DFT results

crystal & symmetry & method & remark & bulk modulus [GPa] \\
\hline
iron gold antimonide (FeAuSb$_4$) & P2/m & SevenNet-l3i5 (machine-learned potential) & - & 79 \\
intermetallic Ti$_2$Co$_3$Pt$_3$ & R$\bar{3}$m & MACE-MPA-0 (machine-learned potential) & - & 241 \\
ordered Sr$_{0.75}$Ca$_{0.25}$S & Cmmm & HSE06 hybrid DFT & - & 53 \\
Ti5Co6Cu & Immm & EAM (force field) & doubtful: it relaxed to a cell whose proportions differ from the given one's by over 8% & 141 \\
intermetallic HfPd$_2$Cu & P4/mmm & PET-OMat-S (machine-learned potential) & - & 152 \\
MgCd3ZnS3Se2 & Cm & PET-OMAD-S (machine-learned potential) & - & 57 \\
intermetallic Ag$_6$Cu$_3$AlIn$_2$ & C2/m & MACE-MPA-0 (machine-learned potential) & - & 84 \\
BaAuBiSe3 & P21/m & DFT (PBEsol) & - & 41 \\
Ac$_4$Cd$_4$As$_3$PO$_4$ & I4mm & SevenNet-0 (machine-learned potential) & - & 74 \\
intermetallic YAuAgIn & Imm2 & DFT (PBEsol) & - & 99 \\
scandium hafnium oxide (Sc$_3$HfO$_6$) & P2$_1$/m & DFT (PBEsol) & - & 202 \\
SrAu2Zn2 & I4/mmm & MACE-MPA-0 (machine-learned potential) & - & 58 \\
Ru$_2$NiGeSi$_2$ & P4/mmm & MACE-MPA-0 (machine-learned potential) & - & 233 \\
K2NaCrH6 & Fm-3m & DFT (PBEsol) & - & 29 \\
intermetallic Li$_4$CaSc$_3$ & Cmmm & PET-OMAD-S (machine-learned potential) & - & 29 \\
ordered In$_{0.5}$Ga$_{0.5}$AlSe$_3$ & Cm & r2SCAN+D3(BJ) & - & 36 \\
GaScO3 & R3c & DFT (PBEsol) & - & 187 \\
intermetallic BaMgZn$_2$Ga$_2$ & P$\bar{3}$m1 & SevenNet-0 (machine-learned potential) & - & 40 \\
cobalt platinum fluoride (CoPtF$_6$) & P$\bar{3}$1c & PBEsol+U & - & 56 \\
intermetallic Nb$_2$MoZn & P4/mmm & DFT (PBEsol) & - & 190 \\
CaZnPH & P63mc & PET-OMAD-S (machine-learned potential) & - & 62 \\
Hf3Zr2CN4 & I4mm & DFT (PBEsol) & - & 271 \\
Hf3TiPd2 & P4mm & MACE-MPA-0 (machine-learned potential) & - & 141 \\
WCo2Ni & I-4m2 & SevenNet-0 (machine-learned potential) & - & 252 \\